DFT results

| compound | space group | case | functional | remark | average volume per atom [Å3/atom] |
|---|---|---|---|---|---|
| LaPdAl | P-6m2 | - | PET-OMAD-S (machine-learned potential) | doubtful: it relaxed to a cell whose proportions differ from the given one's by over 8% | 22 |
| C8 Hf2 Mo3 Ta3 | P2/m | - | MACE-MPA-0 (machine-learned potential) | - | 11 |
| Ba4SrPbN2Bi2 | Cmmm | - | DFT-PBEsol | - | 31 |
| MnRhCoGe | F-43m | - | DFT-r2SCAN | - | 13 |
| C8H6Se2 | P21/c | at 3 GPa | r2SCAN+D3(BJ) | - | 10 |
| Ge2 Sc7 Te2 | Imm2 | ε_[001] = +1.5%, uniaxial | DFT-PBEsol | - | 22 |
| ordered Bi2Se1.5Te1.5 | R3m | - | r2SCAN+D3(BJ) | - | 32 |
| O8 Ti3 W1 | Immm | - | DFT-PBEsol | doubtful | 11 |
| ordered Si0.5Sn0.5 | P3m1 | (0001) in-plane biaxial strain of -2.25% | DFT-PBEsol | - | 26 |
| Fe1 Pt1 Ta3 | Cmme | - | DFT-r2SCAN | - | 16 |
| Co7 Ge1 | Pmm2 | - | DFT-r2SCAN | - | 11 |
| Bi2 In1 Sn2 Tl1 | Cm | - | DFT-PBEsol | - | 28 |